With the RPA on the rivals' mixture (on r2SCAN's orbitals), we obtain for SrNi4Sn2 in I4/mcm an E_RPA(compound) − E_RPA(competing phases) of -28 meV atom⁻¹. Calculations on ordered Hf0.75Zr0.25N in Pm-3m, No. 221 with the RPA on the rivals' mixture (on r2SCAN's orbitals) yield an E_RPA(compound) − E_RPA(competing phases) of 47 meV atom⁻¹.